DFT results

Within r2SCAN, rhombohedral CaCsN3O6 (R3) is found to have a 11 component of the elastic stiffness tensor in Voigt notation of 44.7 GPa, a 12 component of the elastic stiffness tensor in Voigt notation of 17.3 GPa, a 13 component of the elastic stiffness tensor in Voigt notation of 23.3 GPa, a 33 component of the elastic stiffness tensor in Voigt notation of 43.5 GPa, a 44 component of the elastic stiffness tensor in Voigt notation of 19.6 GPa and a 14 component of the elastic stiffness tensor in Voigt notation of 5.8 GPa.

Within r2SCAN+rVV10, orthorhombic AuBaSeTe2Y (Cmcm) is found to have a closest Au–Se contact distance of 2.68 Å, a closest Au–Te contact distance of 2.74 Å, a closest Y–Se contact distance of 2.94 Å and a closest Ba–Se contact distance of 3.29 Å.

orthorhombic PSbSr2Zn (Cmc2_1) (T/K = 300) was studied in r2SCAN+rVV10, where its percentage ratio of third-order to harmonic forces under classical thermal sampling equals 19, its four-phonon scattering as a percentage of all scattering of heat-carrying phonons equals 8 and its percentage contribution of tunneling to thermal conductivity equals 4.

Within r2SCAN, monoclinic CuNa2S3Sb (P2_1/c) is found to have a mean Na on-site force constant of 28 N/m, a mean Cu on-site force constant of 68 N/m, a mean Sb on-site force constant of 181 N/m and a mean S on-site force constant of 105 N/m.

The palladium 3d core state in B2 CuPd (reference: palladium, in space group 225) was studied in r2SCAN, where its binding energy relative to the Fermi level equals 335.36 eV, its XPS binding energy shift equals 0.28 eV, its initial-state contribution to the binding energy shift equals -0.29 eV and its final-state screening contribution to the chemical shift equals 0.57 eV.

Within r2SCAN+rVV10 and r2SCAN, cubic AuCaSbSr (F-43m) is found to have a strongest IR peak position of 128 cm^-1, a maximum IR mode intensity of 1139 km/mol, a total IR intensity of 1424 km/mol and a maximum polar-mode LO frequency ω_LO of 169 cm^-1.

monoclinic CdSeTeZn (Cc) was studied in r2SCAN and r2SCAN+rVV10, where its ε_∞ equals 7.17, its phonon contribution to the static permittivity equals 3.14, its refractive index equals 2.68, its birefringence equals 0.034, its reflectivity below the band gap equals 0.208 and its electronic polarizability α_e equals 18.0 Å³ per formula unit.

orthorhombic Nb2O4Sr (Pbcm) was studied in r2SCAN, where its energy above the ground-state hull equals 0.0 meV atom⁻¹, its E_coh equals 6.61 eV per atom and its density ρ equals 5.97 g/cm^3.

orthorhombic MgO5Sn2 (Cmcm) was studied in r2SCAN, where its computed band-gap energy equals 2.63 eV.

monoclinic GeO6Ta2 (Cc) (T/K = 300) was studied in r2SCAN, where its lattice thermal conductivity along the a axis within a single 100 nm grain equals 2.4 W m⁻¹ K⁻¹, its single-grain lattice thermal conductivity κ_l (b axis, 100 nm grain) equals 3.4 W m⁻¹ K⁻¹ and its phonon thermal conductivity in the c direction inside one 100 nm grain equals 4.6 W m⁻¹ K⁻¹.

Positive charge carriers (holes) in monoclinic NSbSr2Zn (P2_1/m) was studied in HSE06 with spin–orbit coupling, where its max. power factor/τ (Seebeck magnitude ≥ 100 μV/K, T = 300 K) equals 5.6 ×10¹⁰ W/(m K² s).

cubic Be3Te4Zn (P-43m) was studied in r2SCAN (remark: signs depend on the cell's orientation), where its SHG coefficient d14 equals 15.8 pm/V.

monoclinic As6BaPt4 (C2/c) was studied in r2SCAN with spin–orbit coupling (remark: The undoped crystal's own electrons and holes change the coefficient by 10 μV/K or more up to 10¹⁸ per cm³ at 600 K and up to 10¹⁹ at 900 K, and the second set's often at heavier doping and lower temperature too. Those values, of which some even have their sign reversed, hang on the gap, and on giving electrons and holes the same relaxation time. r2SCAN usually makes a gap too narrow. HSE06 gives these bands a gap of 0.64 eV), where its Seebeck coefficient S (undoped, DOS scattering, 300 K) equals -291 μV/K, its Seebeck coefficient S (undoped, DOS scattering, 600 K) equals -245 μV/K and its Seebeck coefficient S (undoped, DOS scattering, 900 K) equals -207 μV/K.

K2Li(NH2)3 (P42/m) was studied in r2SCAN, where its lattice vibrational free energy at 50 K equals 168 meV atom⁻¹, its lattice vibrational free energy at 100 K equals 166 meV atom⁻¹, its lattice vibrational free energy at 200 K equals 157 meV atom⁻¹, its lattice vibrational free energy at 298 K equals 141 meV atom⁻¹, its lattice vibrational free energy at 600 K equals 61 meV atom⁻¹ and its lattice vibrational free energy at 1000 K equals -88 meV atom⁻¹.

The molybdenum 3d5/2 core state in monoclinic MoO6Y2 (C2/c) was studied in HSE06, where its core-level-to-VBM binding energy difference equals 229.66 eV.

Within PBEsol on HSE06 bands, electrons in the conduction band of cubic O2Sn (Pa-3) is found to have a DOS effective mass including valley degeneracy at room temperature of 0.19 m0, an effective density of states (300 K) of 0.21 ×10¹⁹ per cm³, a model-predicted Seebeck coefficient α at a doping level of 1e18 cm⁻³ and T = 300 K of -250 μV/K, a modeled maximum power factor at room temperature of 3.2 μW/(cm K²), an ε_∞ of 4.70 and a total dielectric constant (electronic + ionic) of 24.8.

monoclinic CCoNa3O7P (P2_1) was studied in r2SCAN+U and HSE06, where its static k value equals 6.8.

In the lab, Bi2O3 (α, P21/c) shows a Debye temperature of 316 K. HP-Bi2O3 was studied in r2SCAN, where its highest phonon frequency ω_max equals 612 cm^-1, its frequency of the uppermost LO branch as q → 0 equals 612 cm^-1, its ⟨ω_ph⟩ equals 247 cm^-1, its first-moment Debye temperature equals 474 K, its width of the widest forbidden frequency range between phonon bands equals 0 cm^-1 and its zero-point energy correction equals 45.9 meV atom⁻¹.

rhombohedral BiNa4Pu3S8 (R-3m) (T/K = 300) was studied in r2SCAN, where its frequency below which phonons contribute 50% of κ_L in 100 nm grains equals 51 cm^-1 and its frequency below which phonons contribute 90% of κ_L in 100 nm grains equals 95 cm^-1.

tetragonal Cd2HgMgS4 (I-42m) was studied in r2SCAN with spin–orbit coupling, where its Seebeck coefficient S (undoped, DOS scattering, 900 K) equals -894 μV/K.

monoclinic Lu5O12Ru2 (C2/m) was studied in r2SCAN, where its u_rms(O) along a at 298 K equals 0.076 Å, its √⟨u_b²⟩ of O at 298 K equals 0.071 Å and its square root of the c-axis mean-square displacement (MSD) of O at 298 K equals 0.075 Å.

trigonal BiO6SbZr (P-31c) was studied in r2SCAN, where its strongest IR peak position equals 373 cm^-1, its maximum IR mode intensity equals 2768 km/mol, its total IR intensity equals 10615 km/mol and its maximum polar-mode LO frequency ω_LO equals 682 cm^-1.

Within r2SCAN+rVV10, SnGeO3 (P21/c) (remark: has imaginary modes; without LO-TO splitting) is found to have a highest phonon wavenumber at q = 0 (without LO–TO splitting) of 816 cm^-1.

Electrons in the conduction band of tetragonal BaSSe2 (P-42_1m) was studied in r2SCAN with spin–orbit coupling, where its maximum PF/τ at room temperature equals 6.4 ×10¹⁰ W/(m K² s), its maximum PF/τ at 600 K equals 21 ×10¹⁰ W/(m K² s) and its maximum PF/τ at 900 K equals 38 ×10¹⁰ W/(m K² s).

Within r2SCAN with spin–orbit coupling, orthorhombic As6Ca5Ga2 (Pbam) (remark: The undoped crystal's own electrons and holes change the coefficient by 10 μV/K or more up to 10¹⁹ per cm³ at 600 K and up to 10²⁰ at 900 K, and the second set's often at heavier doping and lower temperature too. Those values, of which some even have their sign reversed, hang on the gap, and on giving electrons and holes the same relaxation time. r2SCAN usually makes a gap too narrow. HSE06 gives these bands a gap of 0.69 eV) is found to have a Seebeck coefficient S_a of the undoped material at room temperature of -557 μV/K, a Seebeck coefficient S_a of the undoped material at 600 K of -307 μV/K, a Seebeck coefficient S_a of the undoped material at 900 K of -220 μV/K, a Seebeck coefficient along b at zero doping and T = 300 K of -483 μV/K, a Seebeck coefficient along b at zero doping and T = 600 K of -329 μV/K and a Seebeck coefficient along b at zero doping and T = 900 K of -265 μV/K.

Bi2Te2S (P21/m) was studied in HSE06 with spin–orbit coupling, where its σ/τ (no doping, third principal direction, T = 300 K) equals 0.048 ×10¹⁸ per Ω m s, its σ/τ (no doping, third principal direction, T = 600 K) equals 0.64 ×10¹⁸ per Ω m s and its σ/τ (no doping, third principal direction, T = 900 K) equals 1.7 ×10¹⁸ per Ω m s.

Within r2SCAN with spin–orbit coupling, omeiite (As2Os) (remark: The undoped crystal's own electrons and holes change the coefficient by 10 μV/K or more up to 10¹⁸ per cm³ at 600 K and up to 10¹⁹ at 900 K, and the second set's often at heavier doping and lower temperature too. Those values, of which some even have their sign reversed, hang on the gap, and on giving electrons and holes the same relaxation time. r2SCAN usually makes a gap too narrow. HSE06 gives these bands a gap of 1.20 eV) is found to have a Seebeck coefficient S_a of the undoped material at 600 K of -132 μV/K, a Seebeck coefficient S_a of the undoped material at 900 K of -122 μV/K, a Seebeck coefficient along b at zero doping and T = 600 K of -155 μV/K, a Seebeck coefficient along b at zero doping and T = 900 K of -165 μV/K, an undoped c-axis Seebeck coefficient at 600 K of -314 μV/K and an undoped c-axis Seebeck coefficient at 900 K of -294 μV/K.

Within r2SCAN, AgIn(SeO4)2 (C2/m) (at 300 K) is found to have a cutoff frequency for 50% of the phonon heat transport of 50 cm^-1 and a cutoff frequency for 90% of the phonon heat transport of 203 cm^-1.

Within r2SCAN, monoclinic AlGaO8P2 (C2) is found to have a mean Ga on-site force constant of 401 N/m, a mean Al on-site force constant of 475 N/m, a mean P on-site force constant of 1072 N/m and a mean O on-site force constant of 400 N/m.

Within r2SCAN, monoclinic DyP5 (P2_1/m) is found to have a strongest IR peak position of 478 cm^-1, a maximum IR mode intensity of 189 km/mol, a total IR intensity of 666 km/mol and a maximum polar-mode LO frequency ω_LO of 485 cm^-1.

Within r2SCAN, monoclinic Bi2CaO8Ru (P2/m) (T/K = 300) is found to have a cutoff frequency for 50% of the phonon heat transport of 57 cm^-1 and a cutoff frequency for 90% of the phonon heat transport of 184 cm^-1.

vacancy-ordered double perovskite Cl6Cs2Zr (T/K = 300) was studied in r2SCAN+rVV10, where its median heat-carrier MFP equals 10 nm, its κ-weighted median phonon speed equals 1.5 km/s and its median lifetime of heat-carrying phonons equals 5.5 ps.